First-principles data

Calculations on the first transition state in the aqueous cleavage of the Zn-O bond of Zn(OH)(H2O)2-OIn(OH)2(H2O) (a cluster model of an oxide of In, Ga, Zn or Sn, such as IGZO or ITO) by HF2⁻ (3 further explicit waters, etchant at 1 mol/L, a path on which the metal first binds the new group; at this point: Zn-F forms) with B3LYP-D4/C-PCM yield a Zn-O distance (bond to the leaving group) of 2.045 Å, a magnitude of the imaginary frequency of 101 cm-1, a Zn-F distance (forming bond) of 2.553 Å and an angle between the forming bond and the bond to the leaving group of 69 degrees.